Computed values

PBEsol gives trigonal ordered CdS0.75Te0.25 (#156) a density of 5.183 g/cm³, a mean distance to the nearest neighbour of 2.558 Å, a lattice constant a of 4.237 Å, a lattice constant c of 13.88 Å and a mean distance from the Cd site to its 4 nearest neighbours of 2.603 Å.